Calculated properties

Crystal  Symmetry  Case  Theory  Remark  Result
Sc-doped wurtzite AlN with Sc on 25% of cation sites  -  (0001) film at -2% biaxial strain, one quasi-random Al36Sc12N48 cell  PBEsol  not checked against measurements  clamped static relative permittivity perpendicular to the c axis 9.38; static dielectric tensor component ε_33 at fixed strain 11.65
aqueous cleavage of the Si-N bond of Si(NHSiH3)3-NH2 (a cluster model of silicon nitride) by H2O2 (keeping its O-O bond)  -  3 further explicit waters, etchant at 1 mol/L, associative path  LC-ωPBE-D3(BJ)/SMD//B3LYP-D4  this method missed its lab check  Gibbs free energy of association of the separated reactants into the reactant complex at 25 °C 23.9 kJ mol⁻¹; relative Gibbs energy of TS1 (Si-O formation, 25 °C, separated reactants taken as zero) 55.4 kJ mol⁻¹; Gibbs free energy of the intermediate (adduct) relative to the separated reactants at 25 °C 13.6 kJ mol⁻¹; Gibbs energy at 25 °C of the second transition state, where the silicon–nitrogen bond breaks, referenced to infinitely separated reactants 25.2 kJ mol⁻¹; ΔG of the product complex vs. separated reactants (25 °C) -18.2 kJ mol⁻¹
gas-phase electron-impact dissociative ionization C2F3Cl + e⁻ → F⁺ + CFClCF + 2e⁻  -  parent molecule: chlorotrifluoroethylene  B2GP-PLYP-D3(BJ)//ωB97X-D3(BJ)  this method's mean absolute error is over its lab check's limit  thermodynamic threshold (T = 0 K) 22.74 eV
the gas-phase reaction W(iBu)F5 → WF5 + iBu  -  -  a collision-limit estimate on r2SCAN-D4//PBE0-D3(BJ)  not checked against measurements  log10 of the upper limit to the high-pressure-limit rate constant (s⁻¹) at 200 °C -1.5; log10 of the upper limit to the high-pressure-limit rate constant (s⁻¹) at 300 °C 2.4; log10 of the upper limit to the high-pressure-limit rate constant (s⁻¹) at 400 °C 5.1
gaseous TeS  -  name: tellurium monosulfide  binary-encounter-Bethe (BEB) theory on Hartree-Fock orbitals with an ωB97M-V threshold  not checked against measurements  maximum total electron ionization cross section σ_max 9.17 Å²; electron energy at which the ionization cross section peaks 53 eV
cubic calcium fluoride  -  Ca vacancy, charge -2  r2SCAN  such values missed their lab check, which had only other elements  initial-state E_B(defective) − E_B(pristine) for F 1s, averaged over 8 atoms 2.6 Å from the defect center -1.66 eV; initial-state E_B(defective) − E_B(pristine) for Ca 2p, averaged over 8 atoms 3.8 Å from the defect center -1.06 eV
the gas-phase reaction ReCp(CO)2(thf) → ReCp(CO)2 + THF  -  thf: tetrahydrofuran  PBE0-D3(BJ)  -  Re-O bond distance to the departing ligand in the reactant complex 2.195 Å; sum of Wiberg-Mayer bond orders to the leaving ligand 0.30; relaxed force constant of the bond that breaks 132 N/m; sum of Bader atomic charges over the leaving ligand in the reactant 0.07 e; electronic dissociation energy with fragments kept at their geometries in the reactant 138 kJ mol⁻¹
pristine Ru(0001)  -  H2O adsorbed on a full inhibitor layer of butanal (bound by butanal → C4H7O* + ½ H2; 3.8 per nm²), 1.57 nm² cell  r2SCAN+rVV10  includes a rearrangement of the surface  shortest distance from the molecule's O to the surface's Ru 2.22 Å; shortest distance from the molecule's H to the surface's O 1.65 Å; maximum relative elongation of the molecule's O–H bonds on adsorption 3 %; Q_Bader(adsorbate) 0.05 e
amorphous In-Ga oxide (In:Ga = 1:1)  -  O atom (bonded to 1 In and 2 Ga; 3.87 Å from the defect) at an O vacancy holding one H (charge +1; as H on metal; the missing O was bonded to 3 In; nearest metals In at 2.0 Å, In at 2.1 Å, In at 2.5 Å, Ga at 3.2 Å and In at 3.5 Å)  r2SCAN  not checked against measurements; a learned potential made the glass; without the cell's charged background, about 0.2 eV higher per unit of positive charge; with the core hole its sign may differ  O 1s XPS binding energy shift (initial-state approximation) referenced to the mean of all O sites in the defect-free film 0.11 eV; initial-state contribution to the O 1s binding energy shift, referenced to the same atom with no defect present 0.22 eV
the reaction Ta(NH3)Br5* → Ta(NH2)Br5* + H* on N-terminated ε-TaN(10-11)  -  -  harmonic transition-state theory on rev-vdW-DF2  this method missed its lab check on barriers  log10 of the rate constant of the forward reaction in s⁻¹ at 200 °C 10.8; log10 of the rate constant of the forward reaction in s⁻¹ at 300 °C 11.1; log10 of the rate constant of the forward reaction in s⁻¹ at 400 °C 11.3; log10 of the reverse rate coefficient in s⁻¹ per surface site at 300 °C, for unit coverages of the reacting species -1.7
zinc-blende GaAs  F-43m  Ag on Ga's site  r2SCAN  this charge state isn't settled  Bader charge on Ag for defect charge state q = 0 0.10 e
missing oxygen atom in amorphous In-Ga-Zn oxide with In, Ga and Zn in the atomic ratio 1:2:1  -  mean over 4 sites with 2 Ga + 1 Zn around the O site  HSE06  a learned potential made the glass; not checked against measurements; the RPA puts such levels lower in energy  transition level ε(+2/0) measured down from the CBM 0.38 eV; energy of the conduction band minimum relative to the (+2/0) transition level, after any downhill hop at each charge 0.07 eV; ε(+2/0) below the CBM, with both charge states at the same site 0.38 eV
aqueous-phase reaction of OH⁻ with GeF3-GeH3 (Ge cluster model) that breaks the Ge-Ge bond  -  3 further explicit waters, etchant at 1 mol/L, associative path  ωB97M-V/SMD//B3LYP-D4  this method missed its lab check  Gibbs free energy of association of the separated reactants into the reactant complex at 25 °C 33.7 kJ mol⁻¹; Gibbs free energy of the intermediate (adduct) relative to the separated reactants at 25 °C -62.5 kJ mol⁻¹; Gibbs energy of the second transition state relative to the separated reactants (Ge-O forms, Ge-Ge breaks and H transfer, 25 °C) 75.2 kJ/mol; ΔG of the product complex vs. separated reactants (25 °C) -73.5 kJ mol⁻¹
amorphous SiO2 with 4.1 OH per 100 Å² of surface  -  tricarbonyl(trimethylenemethane)ruthenium adsorbed on a full inhibitor layer of 1,3-dimethylimidazol-2-ylidene (bound by IMe + H* → C5H9N2*; 0.7 per nm²), 1.45 nm² cell  ωB97M-V//r2SCAN+rVV10  not checked against measurements; one patch of a glass that a learned potential made; the slab has a lower form  adsorption energy for molecular (undissociated) adsorption, negative if favorable -0.75 eV
bare TiN(100) surface  -  reaction MoF6 → MoF5* + F* at a full inhibitor layer of pyridine (bound by pyridine → C5H4N* + ½ H2; 4.5 per nm²), 1.78 nm² cell  rev-vdW-DF2//r2SCAN+rVV10  not checked against measurements  reaction energy from the separated reactants to the adsorbed products -1.51 eV
amorphous In-Ga-Zn oxide (In:Ga:Zn = 3:1:2)  -  Ga atom (with a share of the trapped electrons; neighbours O at 1.86, 1.87 and 1.90 Å; nearest metal In at 2.57 Å; 1.85 Å from the defect) at an O vacancy holding one H (charge -1; as H on metal; the missing O was bonded to 2 In, 1 Ga and 1 Zn; nearest metals Ga at 1.9 Å, Zn at 1.9 Å, In at 2.1 Å, In at 2.3 Å and In at 3.7 Å)  HSE06 ΔSCF on r2SCAN geometries  not checked against measurements; a learned potential made the glass; metals trap two of the electrons, and in HSE06 such forms are almost never as stable as charge +1; without the cell's charged background, about 0.2 eV higher per unit of positive charge  Ga 2p core-level binding energy shift relative to the Ga average in the defect-free film -0.44 eV
pristine W(110)  -  reaction ZrCl4 → ZrCl3* + Cl* at a full inhibitor layer of (dimethylamino)trimethylsilane (bound by SiMe3(NMe2) → SiC5H14N* + ½ H2; 2.0 per nm²), less one molecule per cell,, 1.48 nm² cell  r2SCAN+rVV10  -  interatomic distance between the reacting zirconium and chlorine atoms at the transition state 3.20 Å; interatomic distance between the reacting chlorine and tungsten atoms at the transition state 2.51 Å
Al2SiO5 on GaN(0001)  -  Ga atom (bonded to 4 N at 1.89 to 1.95 Å; 1.7 Å into the GaN from the interface at the N face (000-1) of GaN) in a stack  HSE06 ΔSCF  atoms' shifts narrowly missed their lab check; one small model of the interface  ΔBE(Ga 2p) vs. the GaN interior mean 0.08 eV
decomposition of surface-bound SiH3OCH3 to surface-bound CH3O and SiH3 on silicon-terminated TaSi2(10-12)  -  -  harmonic transition-state theory on optB88-vdW//rev-vdW-DF2  the same calculation in rev-vdW-DF2 missed its lab check on barriers  log10 of the rate constant of the forward reaction in s⁻¹ at 200 °C 9.6; log10 of the rate constant of the forward reaction in s⁻¹ at 300 °C 10.1; log10 of the rate constant of the forward reaction in s⁻¹ at 400 °C 10.4; log10 of the reverse rate coefficient in s⁻¹ per surface site at 300 °C, for unit coverages of the reacting species 6.8; log10 γ at 300 °C, γ = reaction probability per gas-surface collision 0.0
Ag_6 cluster on the clean ZrN(100) surface  -  lowest form found, unreacted with the surface  r2SCAN+rVV10  this method missed its lab check; a larger cell may hold a lower, longer shape  E_b = [n E_adatom/slab − E_cluster/slab − (n − 1) E_slab]/n 0.40 eV; energy per metal atom referenced to the bulk phase of the metal 0.65 eV; average binding energy per atom of the supported cluster, free-atom reference (positive = bound) 2.52 eV; E_4 + E_2 − E_N (adsorbed clusters, N the total number of atoms) 0.95 eV; E_3 + E_3 − E_N (adsorbed clusters, N the total number of atoms) 1.19 eV
bare NiAl(110) surface  -  surface Al atom (bonded to 6 Ni and 4 Al, and to C of the adsorbate; level with the adsorbate-free surface's top heavy atom) beside reacted ZnMe2 (split into CH3Zn (on Al and Ni) and CH3 (on Al and Ni)), coverage 1.08 per nm²  r2SCAN+rVV10  other products may be lower  smallest bond length d(Al–Ni) 2.45 Å; distance from Al to its farthest bonded Ni neighbor 2.50 Å; Al-Al bond length (min) 2.86 Å; upper end of the Al–Al bond-length range 2.91 Å; substrate–adsorbate bond distance d(Al–C) 2.17 Å
Si dangling bond (three C back bonds) near the interface of SiO2 with the polar faces of 4H-SiC  -  0.8 Å into the 4H-SiC from interface 1, the Si face, (0001), of 4H-SiC against SiO2, total charge 0, reaction: Si-H + NH3 → Si-NH2 + H2  HSE06  one path at one site in one model; the bonds that change differ from those named; more than one step, with one saddle converged; not checked against measurements  forward energy barrier 1.83 eV; E_TS − E_FS 1.65 eV
gas-phase reaction Si(SiMe3)Cl3 → SiCl3 + SiMe3  -  -  a collision-limit estimate on CCSD(T)//PBE0-D3(BJ)  not checked against measurements  log10 of the upper limit to the high-pressure-limit rate constant (s⁻¹) at 200 °C -18.8; log10 of the upper limit to the high-pressure-limit rate constant (s⁻¹) at 300 °C -12.1; log10 of the upper limit to the high-pressure-limit rate constant (s⁻¹) at 400 °C -7.4
pristine C54 TiSi2(001)  -  Zn atom (bonded to 2 C, and to 2 Si and 2 Ti of the surface) of intact adsorbed ZnEt2, coverage 0.64 per nm²  r2SCAN+rVV10  the thin slab distorts; the surface is metastable, as it has a lower form  bond length d(Zn-C) 2.04 Å; adsorbate–surface Zn–Si bond length 2.42 Å; adsorbate–surface Zn–Ti bond length 2.76 Å; vertical offset Δz from the highest non-H atom of the pre-adsorption surface 1.7 Å